Crystal  Space group  System  Functional  Result
Ni2GeSi  Pmc21  +1.2% biaxial strain in the (001) plane  DFT (PBEsol)  longest Ge bond length in the first coordination shell 2.423 Å; (001) out-of-plane strain -1.024 %
SnSi5Ge6  Pmm2  -1.5% uniaxial strain along [100]  DFT (PBEsol)  longest Ge bond length in the first coordination shell 2.608 Å; average transverse strain 0.299 %
Sn5Ge  Cm  +2.4% biaxial strain in the (010) plane  DFT (PBEsol)  longest Ge bond length in the first coordination shell 2.746 Å; (010) out-of-plane strain -2.315 %
CoNi3GeSi3  Pm  at 3 GPa  DFT (PBEsol)  longest Ge bond length in the first coordination shell 2.641 Å; volume change -1.560 %
Sn2GeSi  Pmm2  -  r2SCAN meta-GGA  longest Ge bond length in the first coordination shell 2.644 Å
GeSi5C5Sn  Pm  +2% biaxial strain in the (001) plane  DFT (PBEsol)  longest Ge bond length in the first coordination shell 2.478 Å; (001) out-of-plane strain -0.925 %
PdNiGe2  Pmc21  -0.75% uniaxial strain along [010]  DFT (PBEsol)  longest Ge bond length in the first coordination shell 2.877 Å; average transverse strain 0.278 %
CdGeAs2  Amm2  -2% biaxial strain in the (001) plane  DFT (PBE)  longest Ge bond length in the first coordination shell 2.688 Å; (001) out-of-plane strain 2.465 %